Q: What does r²SCAN give for an In atom (bonded to 6 O; 3.05 Å from the defect) at interstitial H (charge -1; as a hydroxyl; nearest metals Ga at 2.7 Å, In at 2.8 Å, In at 2.8 Å, Zn at 2.9 Å and In at 2.9 Å) in amorphous InGaZnO4 (remark: not checked against measurements; a learned potential made the glass; it may ionize in a larger cell; metals trap two of the electrons, and in HSE06 such forms are almost never as stable as charge +1; without the cell's charged background, about 0.2 eV higher per unit of positive charge; with the core hole its sign may differ)?
A: The initial-state In 1s core-level binding energy shift relative to the In average in the defect-free film is 0.10 eV and the initial-state In 1s core-level binding energy shift relative to the same atom in the defect-free structure is 0.08 eV.